Calculated properties

GGA-PBE predicts that a (010) slab of GeSnO4 (space group Cmmm) (6.6 Å film) has a CBM depth below vacuum of 6.4 eV.
GGA-PBEsol gives the (001) surface of PdAu (space group P2/m) (18.4 Å film) an avg. NN distance rNN of 2.788 angstrom, a geometric slab thickness excluding atomic radii of 16.14 angstrom and a minimum atomic pair distance r_min of 2.782 angstrom.
GGA-PBE gives In4Sb3As (space group P-43m) an enthalpy of mixing ΔH_mix from the F-43m end members InAs and InSb of 14.82 meV per atom.
MACE-MPA-0 (machine-learned potential) predicts that a (001) slab of lacunar spinel GaTa4Se8 (10.3 Å film) has an E_surf of 0.3 J/m².
HSE06@PBE predicts that a (001) slab of WSBr (space group F-43m) (5.0 Å film) has a theoretical band gap of 1.1 eV.
GGA-PBEsol predicts that a (110) slab of InAlGaAs3 (space group C2221) (5.5 Å film) has an E_surf of 1.0 J/m².
RPBE+SOC predicts that ZrTaB2 (space group R-3m) has a density of electronic states g(E) within roughly 0.4 eV on either side of the Fermi level of 0.352 states/eV per atom.
SevenNet-l3i5 (machine-learned potential) gives a (100) slab of sodium iron arsenide (NaFeAs) (space group P4/nmm) (9.8 Å film) an E_surf of 0.6 J/m².
HSE gives a S_P center in schreibersite (triiron phosphide) (12.5% S) a total spin magnetic moment of the cell of 64.4 Bohr magnetons and a largest on-site spin moment of 3.082 Bohr magnetons.
GGA-PBEsol predicts that a (100) slab of GdFe2Ge2 (space group I4/mmm) (8.0 Å film) has an avg. NN distance rNN of 2.428 angstrom, a geometric slab thickness excluding atomic radii of 6.579 angstrom and a minimum atomic pair distance r_min of 2.309 angstrom.
PBE+D3(BJ) predicts that a sheet of Hf2ZrS6 (space group C2/m) (1 layer) has a CBM depth below vacuum of 5.2 eV.
r²SCAN predicts that Co2Ni2Al3In (space group I4mm) (remark: doubtful: it includes the strain energy of another functional's geometry) has an enthalpy of mixing ΔH_mix from the P4/mmm end members CoNiIn2 and CoNiAl2 of 62.74 meV per atom.